Simulation summary

Crystal; Case; Method; Remark; Reaction energy of the ligand's uptake [eV]
HfO₂(1̄11) (monoclinic, fluorinated surface, 18.3 F/nm²); "reaction Hf(HCOO)3* + F* + HCOOH(g) → Hf(HCOO)4* + HF(g) at a top Hf atom (originally bonded to 6 F; already out on the surface, 6.3 Å from its lattice site), on a reconstructed surface, cell area 1.31 nm²"; r2SCAN+rVV10; "not checked against measurements; includes a rearrangement of the surface; the last uptake includes an O atom's return to its site; the surface has many rebuilt forms, and lower ones may exist; the surface is metastable, as it has a lower form"; -0.21